Simulation summary

r2SCAN gives a Ga atom (bonded to 4 O; 3.76 Å from the defect) at an O vacancy (charge 0; the missing O was bonded to 2 In, 1 Ga and 1 Zn; nearest metals Zn at 1.5 Å, In at 1.9 Å, Ga at 2.1 Å, In at 3.0 Å and Ga at 3.6 Å) in InGaZnO$_4$ (amorphous, quench rate = 3 K/ps) (remark: not checked against measurements; a learned potential made the glass; includes a lasting rearrangement of the glass; with the core hole its sign may differ) an initial-state contribution to the Ga 1s binding energy shift from the average over Ga atoms in the defect-free film of -0.06 eV and a Ga 1s BE shift (initial state only, same atom, defective minus pristine) of -0.15 eV.